Computed values

With r2SCAN+rVV10, we obtain for LaCo3Ni2 intermetallic [#191] (remark: the magnetic order is undecided) a maximum local magnetic moment of 1.79 Bohr magnetons, a magnetization of 0.70 T, an abs(P(EF)) of 67 % and a ferromagnetic stabilization energy relative to the lowest competing magnetic order of 1 meV per magnetic atom.
With DFT-r2SCAN, we obtain for Cs2BaTa2O7 [I4/mmm] an average volume per atom of 16.6 Å³ per atom.
With DFT-r2SCAN, we obtain for potassium copper thorium selenide (KCuThSe3) [#11] a theoretical density of 5.43 g/cc and an energy of cohesion of 4.55 eV per atom.
With r2SCAN+rVV10, we obtain for spinel CdIn2O4 a theoretical Eg (direct) of 1.62 eV.
Calculations on CoSbO4 [#109] with r2SCAN+U yield an average volume per atom of 10.8 Å³ per atom.
Calculations on potassium nickel aluminum oxide (KNi2AlO6) [#193] with r2SCAN+rVV10 yield an average volume per atom of 12.8 Å³ per atom.
With r2SCAN+U, we obtain for Co3O4 [Cmmm] a maximum local magnetic moment of 2.39 Bohr magnetons, a magnetization of 0.00 T, an abs(P(EF)) of 0.0 % and a ferromagnetic stabilization energy relative to the lowest competing magnetic order of -5 meV per magnetic atom. Measurements on Co3O4 (spinel) find an ordered moment of 3.26 μB (for Co, 4.2 K, tetrahedral Co2+ site).
With PBEsol, harmonic, we obtain for ScTiN2 [R-3m] a softest optical mode frequency at q = 0 in GGA-PBEsol (negative if unstable) of 228 cm⁻¹, a highest Γ-point phonon frequency without LO-TO splitting (PBEsol) of 633 cm⁻¹, a lowest cell-doubling zone-boundary phonon frequency from PBEsol (imaginary frequencies given as negative) of 163 cm⁻¹, a most negative imaginary-mode wavenumber calculated with the PBEsol functional (0 if none) of 0 cm⁻¹, an ω_max (PBEsol phonons) of 633 cm⁻¹ and an average phonon wavenumber in GGA-PBEsol of 398 cm⁻¹.